Calculated properties

When Sn<sub>4</sub>KCsCl<sub>10</sub> (space group I422, no. 97) is calculated with SCAN (remark: doubtful: it includes the strain energy of another functional's geometry), the mixing enthalpy with respect to I4/mcm KSn<sub>2</sub>Cl<sub>5</sub> and I4/mcm CsSn<sub>2</sub>Cl<sub>5</sub> is 2.448 meV per atom.